Calculations on Sn replacing As (SnAs) in cubic gallium monoarsenide (charge 0, spin 1/2, about C1 symmetry, nucleus: As with 4 Ga at 2.43 to 2.46 Å, 4.09 Å from the atom with the most spin) with hybrid DFT (HSE06) (remark: probably depends on the cell's size; sensitive to the k-mesh) yield an eQV_zz/h at the ⁷⁵As nucleus of 9.86 MHz, an asymmetry parameter η of 0.75, a net spin within the atom's Voronoi cell of 0.027 electrons, a spin-up minus spin-down p occupation in the atom's PAW sphere of 0.015 electrons and a d-projected spin magnetization within the atom's PAW sphere of 0.001 electrons.